Calculated properties

According to DFT-HSE06, a Sn-on-Ge substitution (Sn(Ge)) in Zr4NiGe (zirconium nickel germanide) in I422, no. 97 (1 in 4) has a density of states within about 0.4 eV of the Fermi level of 0.876 states/eV per atom.

According to PET-OMat-S (machine-learned potential), TaNb3Ni16Al4 in P-43m has a highest zone-centre vibration of the computed cell of 418.6 cm⁻¹.

According to HISS, A-type Ho2O3 (remark: not the ground state) has a largest spin moment on one atom of 3.938 μB.

At the DFT-HSE06 level, Ce2 N2 Se1 in P-3m1, no. 164 shows a calculated band gap of 1.96 eV.